Computed values

Compound & Symmetry & System & Theory & Remark & Result \\
\hline
a-Ga2O3 & - & Ga atom (bonded to 4 O at 1.82 to 1.87 Å) (the higher in coupling of 2 such), melt-quench model no. 8, without defects & HSE06 on r2SCAN geometries & such values missed their lab check; a learned potential made the glass; the sign means little, as η is near 1 & nuclear quadrupole coupling constant C_Q of ⁷¹Ga 20.7 MHz \\
a-InGaZnO (In:Ga:Zn = 2:3:1) & - & O atom (bonded to 1 In and 2 Ga; 3.99 Å from the defect) at interstitial H (charge -1; as a hydroxyl; nearest metals Ga at 2.1 Å, Ga at 2.3 Å, In at 2.4 Å, Zn at 2.7 Å and Zn at 3.2 Å) & LAK on r2SCAN geometries & such values missed their lab check; a learned potential made the glass; the structure isn't a minimum in HSE06; metals trap two of the electrons, and in HSE06 such forms are almost never as stable as charge +1 & NQCC C_Q for ¹⁷O 3.70 MHz \\
clean Ge(001)-2×1 & - & reaction SnCl2(g) → SnCl2* (addition to dangling bonds; the Sn atom bridges the two sites) at neighbouring atoms of two dimers in one row (bare Ge and bare Ge), 2.56 nm² cell & r2SCAN+rVV10 & other bonds change too & ZPE(product) − ZPE(separated reactants) 0.03 eV \\
amorphous In-Ga-Zn oxide (In:Ga:Zn = 1:3:2) & - & Zn atom (bonded to 5 O at 1.97 to 2.20 Å), defect-free, quenched sample 6 & DFT (r2SCAN) & such values missed their lab check; a learned potential made the glass & C_Q(⁶⁷Zn) 15.6 MHz; asymmetry parameter η of the electric field gradient tensor 0.65 \\
Ni3Al & Pm-3m & S bound to the Ni vacancy & DFT (r2SCAN) & not checked against measurements; run without spin, though r2SCAN would give the crystal moments & log₁₀ cv for 50% S trapping at 100 °C (cv in vacancies per host atom) -37.6; log₁₀ cv for 50% S trapping at 400 °C (cv in vacancies per host atom) -21.7; log₁₀ cv for 50% S trapping at 800 °C (cv in vacancies per host atom) -14.4 \\
In3AlAs4 & P-43m & Pt on In's site, an ordered alloy & DD-RSH-CAM & - & dNN(Pt–As) at q = +1 2.42 Å; magnitude of the Pt displacement from its lattice site for defect charge +1 0.10 Å; dNN(Pt–As) at q = 0 2.42 Å; magnitude of the Pt displacement from its lattice site for defect charge 0 0.23 Å; dNN(Pt–As) at q = -1 2.45 Å; magnitude of the Pt displacement from its lattice site for defect charge -1 0.01 Å \\
β-Si3N4 & P6_3/m & selenium dopant on a nitrogen site, N site at Wyckoff 2c (3-fold axis), q = -1, without phonon–carrier scattering, orientational average & PBEsol (partly with r2SCAN force constants) + T-matrix and Boltzmann transport & the same calculation in r2SCAN missed its lab check on dopants that give free carriers; the defect's scattering is probably a little low; may not be converged in the phonon mesh; this method makes the pure crystal's conductivity far too high; a defect's relative effect may be much too large & defect density threshold for 10% suppression of κph at T = 300 K 3.3e+18 cm⁻³; defect density threshold for 50% suppression of κph at T = 300 K 4.9e+19 cm⁻³ \\
pristine NiAl(110) & - & ordered monolayer of the phosphonic acid C7H9O3P (R-PO(OH)2 → RPO3H* + ½ H2, R = benzyl), 4.33 × 10¹⁴ molecules/cm², 2 per cell & rev-vdW-DF2 & not checked against measurements & grafting energy per molecule from the vapour onto the ungrafted surface (favourable when negative) -2.64 eV; monolayer formation energy per unit area from the uncoated surface and the gas (negative if favourable) -11.4 eV/nm²; work function of the bare surface 4.90 eV \\
AbC/CbA-stacked PtSSe over PtS2 (S, Pt and Se planes from the bottom up) & - & site order bottom to top, uppercase = anion, coherently strained layers & rev-vdW-DF2 & not checked against measurements & ΔV (top vacuum − bottom vacuum) 700.5 mV \\
clean InP(110) surface & - & Cl atom (in Cl3Ti; bonded to Ti; one of 3 alike) of the adsorbed product of the step TiCl4 → TiCl3* + Cl*, surface coverage 0.68 nm⁻² & r2SCAN ΔSCF on r2SCAN+rVV10 geometries & not checked against measurements; the product may have lower forms & Cl 2p3/2 XPS chemical shift referenced to the Cl atom bonded to Ti in the free TiCl4 molecule -1.58 eV; Cl 2p3/2 BE shift, initial-state part (reference: Cl bonded to Ti in gas-phase TiCl4) 0.28 eV; Cl 2p3/2 core-level shift minus its initial-state part, relative to Cl bonded to Ti in gas-phase TiCl4 -1.86 eV \\
(101) surface of α-cristobalite SiO2 with 4.9 Q³ silanols/nm² & - & band of the O-H stretch of weakly hydrogen-bonded OH bonded to Si (the 2nd highest in wavenumber of 3 such; one mode per cell) at the reacting site after the step Hf-O-H* + ZrCl4 → Hf-O-ZrCl3* + HCl (earlier: HfCl4 binds at O-H and loses Cl as HCl, then H2O replaces the grafted group's Cl with OH, releasing HCl (three times)), A_cell = 1.6 nm² & DFT-PBEsol & such values missed their lab check in r2SCAN+rVV10; the product may have lower forms & wave number (harmonic) 3538 cm⁻¹ \\
AlN(0001), with three F for every four top Al atoms, after replacing 2.0 N per nm² by 3 F each & - & A = 1.00 nm² per surface cell & rev-vdW-DF2//r2SCAN+rVV10 & a rebuilt layer, which a real surface needn't reach; the polar slab has an unscreened field & modification-induced vacuum level shift, measured against the potential deep inside the slab -0.46 eV \\